First-principles data

HSE06 gives rhombohedral indium gallium phosphide In₂GaP₃ (space group R3) a calculated widest DOS gap near the Fermi level EF of 1.527 eV and a calculated occupied-unoccupied gap of 1.527 eV.